DFT results

PBE run on intermetallic ZrGa in I41/amd finished: shear modulus = 74 GPa, Young's modulus = 183 GPa
r²SCAN run on tantalum arsenide Ta5As4 in I4/m finished: shear modulus = 80 GPa, Young's modulus = 200 GPa